With DFT (LDA), we obtain for a neutral Li-on-S antisite (site 1 of 2) in LiGaS2 in Pna21 (32-atom cell) a net spin magnetisation per cell of 1 Bohr magnetons and a largest single-site spin moment (m_max) of 0.228 Bohr magnetons.

With PBE+D3(BJ), we obtain for I6PbSn in R3, #146 a reciprocal of the direction-averaged inverse hole effective mass of 0.939 m_e, a Hill shear modulus of 5.56 GPa, a modulus of elasticity (Hill average) of 14.44 GPa, a C11 of 19.93 GPa and a C12 of 7.81 GPa.

Calculations on CSi3 in Cm, #8 with GFN1-xTB (tight binding) yield a V/N of 16.2 Å³/atom.

With hybrid DFT (HSE06), we obtain for S substituting for I (S_I) in a sheet of CdI2 (under +1% of biaxial strain in its plane, 7.14% S) (remark: doubtful) a valence band maximum below the vacuum level of 6.98 eV.

With SCC-DFTB (tight binding), we obtain for the hcp Ag (0001) surface (11.8 Å film) a near-Fermi-level density of states (DOS, window half-width ≈ 0.2 eV) of 0.354 states/eV per atom.

Calculations on Ag substituting for Zn (Ag_Zn) in Ge2MgO6Zn in R3, #146 (1 in 4) with DFT (r2SCAN) yield a net spin magnetisation per cell of 1 Bohr magnetons and a largest single-site spin moment (m_max) of 0.433 Bohr magnetons.

Calculations on a neutral Ti-on-Ir antisite in TiIrO4 in Cmmm (24-atom cell) with DFT (PBEsol) yield a near-Fermi-level density of states (DOS, window half-width ≈ 0.4 eV) of 0.335 states/eV per atom.

Calculations on Al2As3In4P2Sb in P1, #1 with PBEsol+D3 yield an electron band mass of 0.07 m_e.